DFT (r2SCAN) predicts that Sc3In2N5 (No. 160) has a magnetic moment of 0.00 μ_B/atom.
DFT (r2SCAN) gives Ba5Nb5O14 (No. 10) (remark: the magnetic order is undecided) a magnetic moment of 0.02 μ_B/atom.
DFT (r2SCAN) gives CrCo7Ga16 (P4/mmm) a magnetic moment of 0.00 μ_B/atom.
r²SCAN+rVV10 predicts that Sn3O5 (Pmn21) has a magnetic moment of 0.00 μ_B/atom.
DFT (r2SCAN) predicts that SrScO (No. 129) (remark: the magnetic order is undecided) has a magnetic moment of 0.04 μ_B/atom.
DFT (r2SCAN) gives NiIrCu (No. 129) a magnetic moment of 0.00 μ_B/atom.
r²SCAN+rVV10 predicts that CaMg3Cd2Bi4 (No. 10) has a magnetic moment of 0.00 μ_B/atom.
r²SCAN+U gives CoGaNbO6 (No. 13) a magnetic moment of 0.00 μ_B/atom.
r²SCAN+rVV10 gives Cu4Bi2O (P-1) a magnetic moment of 0.00 μ_B/atom.
DFT (PBEsol) gives Li2CuScN2 (R-3m) a magnetic moment of 0.00 μ_B/atom.
r²SCAN+U gives Mg3V7Si5O20 (C2/m) a magnetic moment of 0.00 μ_B/atom.
DFT (r2SCAN) gives CaZnHf2N4 (No. 166) a magnetic moment of 0.00 μ_B/atom.
DFT (r2SCAN) predicts that Fe3CoAl4 (No. 1) has a magnetic moment of 0.00 μ_B/atom.
DFT (r2SCAN) gives CdBeO2 (Pna21) a magnetic moment of 0.00 μ_B/atom.
DFT (r2SCAN) predicts that La2MoN3 (No. 12) has a magnetic moment of 0.00 μ_B/atom.
r²SCAN+rVV10 gives ScNiAg3Bi3 (No. 25) a magnetic moment of 0.00 μ_B/atom.
r²SCAN+U gives Sr16Ti9Tc7O48 (Fm-3m) a magnetic moment of 0.04 μ_B/atom.
r²SCAN+U predicts that Cu15Fe3Sc16AlSnO38N (P3) (remark: the magnetic order is undecided) has a magnetic moment of 0.07 μ_B/atom.
DFT (r2SCAN) gives MnCoNi2Al2 (No. 123) a magnetic moment of 0.94 μ_B/atom.
DFT (r2SCAN) gives FePd2ZnAs (P4/nmm) a magnetic moment of 0.00 μ_B/atom.
DFT (r2SCAN) predicts that TmCrGe (No. 139) (remark: 4f moments left out) has a magnetic moment of 0.00 μ_B/atom.
DFT (r2SCAN) predicts that MnCo2Ir (No. 123) has a magnetic moment of 1.06 μ_B/atom.
r²SCANh gives boric oxide (No. 169) a magnetic moment of 0.00 μ_B/atom.
r²SCAN+rVV10 gives Pd2Bi (C2/m) a magnetic moment of 0.00 μ_B/atom.
DFT (r2SCAN) predicts that AgTiNbO5 (Cm) has a magnetic moment of 0.00 μ_B/atom.
DFT (r2SCAN) predicts that NdInVN3 (No. 123) (remark: 4f moments left out) has a magnetic moment of 0.00 μ_B/atom.
r²SCAN+rVV10 predicts that CoTiMoS6 (R-3m) has a magnetic moment of 0.00 μ_B/atom.
DFT (r2SCAN) gives LaMnCo8Si4 (No. 140) a magnetic moment of 0.86 μ_B/atom.
DFT (r2SCAN) predicts that RuRe2O6 (P21/c) (remark: the magnetic order is undecided) has a magnetic moment of 0.00 μ_B/atom.
DFT (r2SCAN) gives Ni5B3 (No. 5) a magnetic moment of 0.00 μ_B/atom.
DFT (r2SCAN) gives Na2Ni3Mn2Sn2O10 (P-1) a magnetic moment of 0.00 μ_B/atom.
DFT (r2SCAN) gives CaSc2Ni (No. 11) (remark: the magnetic order is undecided) a magnetic moment of 0.02 μ_B/atom.